Calculated properties

| crystal | symmetry | system | method | remark | Hf–O bond-stretching force constant (2 nearest O neighbours) [eV/Å²] | radial force constant per pair for the 3rd to 6th shortest Hf–O distances [eV/Å²] |
|---|---|---|---|---|---|---|
| MgO | Fm-3m, no. 225 | substitutional Hf on the Mg site (Hf_{Mg}), charge +1, 1 unpaired electron | PBEsol | the force constants are rough; sensitive to a small gap between the defect's levels | 6.8 | 6.8 |